First-principles data

compound; symmetry; system; theory; surface energy [J m⁻²]
zinc-blende GeSi; F-43m; (210) surface; r²SCAN; 1.38
SnInMgAs₃(015); Imm2; -; r²SCAN+rVV10; 0.75
Zr₂₄RhO₄₇(001); P1; -; GGA-PBEsol; 1.32
Ti8TaW11N20; Pm; (20-3) surface; r²SCAN; 2.81